Simulation summary

Crystal  Case  Method  Length of lattice vector a [Å]  Average nearest-neighbor distance [Å]  Thickness t measured between outermost atomic centres [Å]  Distance between the centres of the two layers [Å]
vanadium disulfide  two-dimensional crystal, bilayer, 180° twist, S on top of V  PBE+D3(BJ)  3.136  2.343  8.840  5.854